non-crystalline HfO2 carrying 6.7 fluorine atoms per nm² of surface, surface F atom (bonded to 2 Hf, and to Hf of the adsorbate; 2.0 Å below the adsorbate-free surface's top heavy atom) beside intact adsorbed Hf(NMe2)4, areal coverage of 0.84 per square nanometer / r2SCAN on r2SCAN+rVV10 geometries (remark: one small patch, and a learned potential made the glass; the surface is metastable, as it has a lower form) / ground-state partial charge on F from Bader analysis: -0.79 e / Bader charge on F in the core-hole state, including the charge of the hole: -0.04 e